{"formula": "CaMg4Y", "sg": "#187", "xc": "DFT (r2SCAN)", "DOS near EF (about ±0.4 eV) [states/eV per atom]": 0.718}
{"formula": "Ge3Bi2Te6", "sg": "R3m", "case": "+1% biaxial strain in the (0001) plane, other dimensions held", "xc": "r2SCAN+rVV10", "DOS near EF (about ±0.4 eV) [states/eV per atom]": 0.230, "elastic strain energy [meV/atom]": 1.576, "average of the two in-plane principal stresses (tension taken as positive) [GPa]": 0.906}